Calculated properties

According to r²SCAN, TiNbVW [#216] has a mean Bader charge (Ti) of 1.04 e, a mean Bader charge (Nb) of 0.10 e, a mean Bader charge (V) of 0.47 e and a mean Bader charge (W) of -1.61 e.
At the r²SCAN level, Sc4PtAu3 [#25] shows a mean Bader charge (Sc) of 1.65 e, a mean Bader charge (Pt) of -1.82 e and a mean Bader charge (Au) of -1.60 e.
At the r²SCAN level, VCoPt6 [P4/mmm] shows a mean Bader charge (V) of 1.44 e, a mean Bader charge (Co) of 0.74 e and a mean Bader charge (Pt) of -0.36 e.
At the r²SCAN level, CsMg4Pb2 [#166] shows a mean Bader charge (Cs) of 0.70 e, a mean Bader charge (Mg) of 1.19 e and a mean Bader charge (Pb) of -2.74 e.